First-principles data

HSE06 on r2SCAN geometries run on amorphous InGaZnO4 of low density (5.24 g/cm³), O atom (bonded to 2 Ga and 1 Zn at 1.84 to 1.92 Å), defect-free, quenched sample 4 (remark: such values missed their lab check; a learned potential made the glass) finished: ¹⁷O quadrupole coupling C_Q (eQV_zz/h) = 5.51 MHz